Simulation summary

| crystal | symmetry | system | functional | remark | result | lab value |
|---|---|---|---|---|---|---|
| Tl₃BiTe₄ | I4/mmm | - | r2SCAN+SOC | - | N(E) within ~0.2 eV of EF 0.499 states/eV per atom | - |
| Cd₃Ag | Cmmm | - | HSE12s | - | N(E) within ~0.4 eV of EF 0.280 states/eV per atom | - |
| Cs2TeI6 | Fm-3m | - | DD-r2SCANH | - | calculated lowest direct bandgap 2.865 eV | - |
| Al2BiSbO8 | Immm | - | LDA | - | me* 0.21 mₑ | - |
| BaSr₂Zn₃O₆ | C2 | at 1.5 GPa | r2SCAN | - | lowest zone-centre optic mode frequency (negative when imaginary) 57.10 cm-1; average high-frequency dielectric constant 3.727; directionally averaged long-wavelength refractive index 1.931 | - |
| CsKRb₂Ag₄Te₄ | I4mm | - | GW (G0W0 from PBEsol) | - | calculated lowest direct bandgap 1.504 eV | - |
| WMo₈ | I4/mmm | - | r2SCAN+SOC | - | N(E) within ~0.2 eV of EF 0.539 states/eV per atom | - |
| Hg₃Zn₃S₄Se₂ | P3m1 | - | PBEsol | - | second-order elastic constant C33 118.5 GPa; second-order elastic constant C44 18.29 GPa; νH 0.349; polycrystalline P-wave velocity 3.763 km s⁻¹; polycrystalline transverse sound velocity 1.813 km s⁻¹; Debye temperature derived from elastic moduli 212.6 K | - |
| Sn₂CSi | C2 | - | rev-vdW-DF2 | - | calculated Eg 0.0 eV | - |
| CuIn₂ | Fm-3m | - | HSE06 | - | lowest zone-centre optic mode frequency (negative when imaginary) 116.2 cm-1 | - |
| BaGa2Sn3 | P6/mmm | - | r2SCAN | - | a-axis lattice constant 6.461 Å; unit-cell parameter c 4.687 Å; density 6.203 g cm⁻³; mean NN distance 3.118 Å | - |
| NaAg₂AlCl₆ | R3 | - | PET-OMat-S (machine-learned potential) | - | shear modulus (VRH average) 9.03 GPa; VRH Young's modulus 24.50 GPa; second-order elastic constant C11 46.94 GPa; second-order elastic constant C12 27.67 GPa; second-order elastic constant C13 18.17 GPa; second-order elastic constant C33 38.49 GPa | - |
| RuAl₅ | P-3m1 | - | HSE06 | - | V/N 15 Å^3/atom | - |
| MgPt₃Ag₂ | P-3m1 | - | MS0 | - | enthalpy of formation -0.2 eV atom⁻¹ | - |
| Zr4InSiN2 | P-6m2 | - | r2SCAN | - | density 6.741 g cm⁻³; mean NN distance 2.445 Å; a-axis lattice constant 3.292 Å; unit-cell parameter c 14.07 Å; mean Si-site bond distance (CN = 6) 2.788 Å | - |
| La₂CuPtAu₂Ge₄ | C222 | - | HSEsol | - | calculated Eg 0.0 eV | - |
| Y₂ZrIn₂ | Immm | - | r2SCAN | - | V/N 27 Å^3/atom | - |
| AlAs | P4₂/mnm | - | LDA | - | calculated lowest direct bandgap 1.508 eV | AlAs (cubic, F-43m): smallest direct gap = 2.95 eV |
| CrC₄ | P4/mnc | - | PBEsol+DMFT | - | largest lasting magnetic moment of any d shell in the paramagnetic regime 2.238 μB; largest instantaneous d-electron local moment 2.805 μB | - |
| Sn₃C | P6₃mc | - | HSE06 | - | V/N 24 Å^3/atom | - |
| anti-rutile Ti₂N | - | -3% biaxial strain in the (110) plane | HSE06 | without LO-TO splitting | highest optical phonon frequency at Γ 747 cm-1 | - |
| Rb₂CuAuO₄ | Amm2 | - | HSE06 | - | V/N 21 Å^3/atom | - |
| TaTi₂Mo₃Al₂ | C2 | - | r2SCAN+D3(BJ)-ATM | - | enthalpy of formation -0.3 eV atom⁻¹ | - |
| MoP₂ | Cmc2₁ | -2% biaxial strain in the (100) plane | PBEsol | without LO-TO splitting | highest optical phonon frequency at Γ 560 cm-1 | - |